Computed values

SrBaAs [I4/mmm] | HSE06 hybrid DFT | calculated energy gap 0.00 eV
SmAuGe [Cmc2₁], -1% equibiaxial strain in (0001) | DFT (PBEsol) | net magnetization 0.00 Bohr magnetons per atom
Nb₄Ni₃ [P6/mmm] | PET-OMat-S (machine-learned potential) | elastic stiffness coefficient c44 71.64 GPa | Poisson's ratio (Voigt–Reuss–Hill average) 0.293 | speed of sound (longitudinal, polycrystalline) 5.866 km/s | transverse acoustic velocity v_T in polycrystalline form 3.174 km/s | Θ_D (elastic) 428.0 K
Sr₃Sc₂ZrO₉ [P3̄m1] | r2SCAN meta-GGA | cell volume per atom 14.1 Å3/atom
AgScPt₂Ga₂ [P3̄m1] | HSEsol | calculated energy gap 0.00 eV
SiCP₂ [P2/m] | DFT (PBEsol) | electronic DOS in a window of about ±0.4 eV centered on the Fermi energy 0.208 states/eV per atom | energy relative to the Pmn21 ordering -32.25 meV/atom
MgLa₂C₂ [I4/mmm] | WC | reflectance at 589 nm 42.75 % | n at 589 nm 2.373 | k at 589 nm 2.281 | n at 193 nm 1.715 | k at 193 nm 1.392
Ni₃AuSn₂ [P3m1] | r2SCAN meta-GGA | electronic DOS in a window of about ±0.4 eV centered on the Fermi energy 0.631 states/eV per atom
AgInZnGeTe₄ [I4̄] | PET-OMAD-S (machine-learned potential) | cell volume per atom 32.8 Å3/atom
A15 niobium metal | SevenNet-l3i5 (machine-learned potential) | speed of sound (longitudinal, polycrystalline) 4.651 km/s | transverse acoustic velocity v_T in polycrystalline form 1.325 km/s | Θ_D (elastic) 169.2 K; vs experimental value: Nb (Im-3m): longitudinal speed of sound = 4.92 km/s (polycrystal, 293 K), transverse speed of sound = 2092 m/s (293 K), Debye temperature = 268 K (from elastic constants, derived from measured elastic constants by VRH averaging)
BaSr₄O₅ [C2/m] | rigid-ion Morse (force field) | min. optical phonon freq. at Γ (imag. as negative) 78.77 cm⁻¹
C17H10FN3O2 [P-1], at 3 GPa | rVV10 (remark: without LO-TO splitting) | highest optical phonon frequency at Γ 3214 cm⁻¹